First-principles data

PtZr₃O (space group Cmcm, #63); r2SCAN meta-GGA; absorption cross section per unit volume of a small sphere in water from 400 to 700 nm: 15 μm²/μm³; absorption cross section per unit volume of a small sphere in water from 700 to 1350 nm: 4.6 μm²/μm³
Ta₃S₂ (space group Aem2, #39); r2SCAN meta-GGA; absorption cross section per unit volume of a small sphere in water from 400 to 700 nm: 11 μm²/μm³; absorption cross section per unit volume of a small sphere in water from 700 to 1350 nm: 2.6 μm²/μm³
Pt₆RuTa₂ (space group C2/m, #12); r2SCAN meta-GGA; absorption cross section per unit volume of a small sphere in water from 400 to 700 nm: 9.2 μm²/μm³; absorption cross section per unit volume of a small sphere in water from 700 to 1350 nm: 3.4 μm²/μm³
InIr₅Mg₆ (space group Cmmm, #65); r2SCAN meta-GGA; absorption cross section per unit volume of a small sphere in water from 400 to 700 nm: 22 μm²/μm³; absorption cross section per unit volume of a small sphere in water from 700 to 1350 nm: 3.9 μm²/μm³
AgZr₆Te₂ (space group P-62m, #189); r2SCAN meta-GGA; absorption cross section per unit volume of a small sphere in water from 400 to 700 nm: 15 μm²/μm³; absorption cross section per unit volume of a small sphere in water from 700 to 1350 nm: 4.8 μm²/μm³
Ir₃NiLa₂ (space group R-3m, #166); r2SCAN meta-GGA; absorption cross section per unit volume of a small sphere in water from 400 to 700 nm: 14 μm²/μm³; absorption cross section per unit volume of a small sphere in water from 700 to 1350 nm: 3.0 μm²/μm³
Ga₂MgGe₂ (space group P-3m1, #164); r2SCAN meta-GGA; absorption cross section per unit volume of a small sphere in water from 400 to 700 nm: 6.8 μm²/μm³; absorption cross section per unit volume of a small sphere in water from 700 to 1350 nm: 3.8 μm²/μm³
PdSiSb (space group P2₁/c, #14); r2SCAN meta-GGA; absorption cross section per unit volume of a small sphere in water from 400 to 700 nm: 7.8 μm²/μm³; absorption cross section per unit volume of a small sphere in water from 700 to 1350 nm: 2.6 μm²/μm³
Ru₂CsAs₂ (space group I4/mmm, #139); r2SCAN meta-GGA; absorption cross section per unit volume of a small sphere in water from 400 to 700 nm: 14 μm²/μm³; absorption cross section per unit volume of a small sphere in water from 700 to 1350 nm: 6.3 μm²/μm³
In₆IrMg₂Sc₂ (space group P4/mmm, #123); r2SCAN meta-GGA; absorption cross section per unit volume of a small sphere in water from 400 to 700 nm: 16 μm²/μm³; absorption cross section per unit volume of a small sphere in water from 700 to 1350 nm: 4.8 μm²/μm³
BiSnTi (space group Fddd, #70); r2SCAN meta-GGA; absorption cross section per unit volume of a small sphere in water from 400 to 700 nm: 10 μm²/μm³; absorption cross section per unit volume of a small sphere in water from 700 to 1350 nm: 4.0 μm²/μm³
BiHf₂Sc₂Sb (space group I4mm, #107); r2SCAN meta-GGA; absorption cross section per unit volume of a small sphere in water from 400 to 700 nm: 15 μm²/μm³; absorption cross section per unit volume of a small sphere in water from 700 to 1350 nm: 7.4 μm²/μm³
SnAuPdSc (space group F-43m, #216); r2SCAN meta-GGA; absorption cross section per unit volume of a small sphere in water from 400 to 700 nm: 22 μm²/μm³; absorption cross section per unit volume of a small sphere in water from 700 to 1350 nm: 3.7 μm²/μm³
ZrNiCuAl (space group P63mc); r2SCAN meta-GGA; absorption cross section per unit volume of a small sphere in water from 400 to 700 nm: 11 μm²/μm³; absorption cross section per unit volume of a small sphere in water from 700 to 1350 nm: 6.7 μm²/μm³
Y2Pd3ZnGe4 (space group P-4m2); r2SCAN meta-GGA; absorption cross section per unit volume of a small sphere in water from 400 to 700 nm: 18 μm²/μm³; absorption cross section per unit volume of a small sphere in water from 700 to 1350 nm: 7.1 μm²/μm³
Ag₂Pd₇Sr₃ (space group R-3m, #166); r2SCAN meta-GGA; absorption cross section per unit volume of a small sphere in water from 400 to 700 nm: 20 μm²/μm³; absorption cross section per unit volume of a small sphere in water from 700 to 1350 nm: 4.6 μm²/μm³
Ni₂SrAs₂ (space group P4/nmm, #129); r2SCAN meta-GGA; absorption cross section per unit volume of a small sphere in water from 400 to 700 nm: 27 μm²/μm³; absorption cross section per unit volume of a small sphere in water from 700 to 1350 nm: 7.8 μm²/μm³
AlGa₂Ru₃ (space group Cmmm, #65); r2SCAN meta-GGA; absorption cross section per unit volume of a small sphere in water from 400 to 700 nm: 23 μm²/μm³; absorption cross section per unit volume of a small sphere in water from 700 to 1350 nm: 4.7 μm²/μm³
Hf5Ni2Ir (space group I4/mcm); r2SCAN meta-GGA; absorption cross section per unit volume of a small sphere in water from 400 to 700 nm: 14 μm²/μm³; absorption cross section per unit volume of a small sphere in water from 700 to 1350 nm: 4.4 μm²/μm³
InAgCoLa₂ (space group P4/mmm, #123); r2SCAN meta-GGA; absorption cross section per unit volume of a small sphere in water from 400 to 700 nm: 21 μm²/μm³; absorption cross section per unit volume of a small sphere in water from 700 to 1350 nm: 6.8 μm²/μm³
W2AlSi (space group P4mm); r2SCAN meta-GGA; absorption cross section per unit volume of a small sphere in water from 400 to 700 nm: 6.8 μm²/μm³; absorption cross section per unit volume of a small sphere in water from 700 to 1350 nm: 3.3 μm²/μm³
MgNi2In4 (space group R-3m); r2SCAN meta-GGA; absorption cross section per unit volume of a small sphere in water from 400 to 700 nm: 16 μm²/μm³; absorption cross section per unit volume of a small sphere in water from 700 to 1350 nm: 4.1 μm²/μm³
Cu₃La₂Si₃ (space group Amm2, #38); r2SCAN meta-GGA; absorption cross section per unit volume of a small sphere in water from 400 to 700 nm: 15 μm²/μm³; absorption cross section per unit volume of a small sphere in water from 700 to 1350 nm: 6.3 μm²/μm³
AgBaSi (space group Immm, #71); r2SCAN meta-GGA; absorption cross section per unit volume of a small sphere in water from 400 to 700 nm: 27 μm²/μm³; absorption cross section per unit volume of a small sphere in water from 700 to 1350 nm: 6.1 μm²/μm³